Simulation summary

| compound | space group | case | method | result |
|---|---|---|---|---|
| alpha-Al2O3 | R-3c | Mg on Al's site, charge +1, spin 1, about C1 symmetry | DD-PBE0 on HSE06 geometries | total net spin on aluminum atoms -0.04 electrons; total net spin on magnesium atoms 0.01 electrons; total net spin on oxygen atoms 2.04 electrons |
| wurtzite aluminium nitride | No. 186 | Al on the N site, q = 0, S = 1, approx. C3v | r2SCAN on HSE06 geometries | total net spin on aluminum atoms 1.47 electrons; total net spin on nitrogen atoms 0.53 electrons |